First-principles data

orthorhombic Hf0.5Zr0.5O2 between W(001) electrodes with 6.0 more O per nm², Hf atom (bonded to 7 O at 2.04 to 2.40 Å; 3.0 Å into the orthorhombic Hf0.5Zr0.5O2 from the electrode's outer plane that the polarization points away from) in a stack by LAK ΔSCF on r²SCAN geometries (remark: atoms' shifts narrowly missed their lab check; one small model of the interface; the stack has a lower, rebuilt form; the oxide's binding energies are probably too high) -> Hf 4f binding-energy shift from gaseous HfF4 (Fermi-level reference for the solid, vacuum-level reference for the gas) -8.55 eV
a-HfO2/a-SiO2 MIM structure (TiN(001) electrodes, added O dose of 1.7 × 10¹⁴ atoms/cm²), Hf atom (bonded to 5 O at 1.97 to 2.27 Å and 1 N at 2.17 Å; 2.2 Å into the amorphous HfO2 from the electrode's outer plane) in a stack by LAK ΔSCF on r²SCAN geometries (remark: atoms' shifts narrowly missed their lab check; one small model of the interface; a final state screened by an electron from the metal, up to 1 eV under the poorly screened one; the oxide's binding energies are probably too high) -> Hf 4f binding-energy shift from gaseous HfF4 (Fermi-level reference for the solid, vacuum-level reference for the gas) -8.85 eV